Calculated properties

formula; theory; remark; electronic reaction energy [eV]; reaction free energy with each gas at 1 bar (200 °C) [eV]; reaction free energy with each gas at 1 bar (300 °C) [eV]; reaction free energy with each gas at 1 bar (400 °C) [eV]
net reaction Ti(C6H6)2(g) + 18H2(g) = Ti(s) + 12CH4(g); RPBE//rev-vdW-DF2; this method missed its lab check, putting depositions too far uphill; -14.44; -8.42; -7.75; -7.01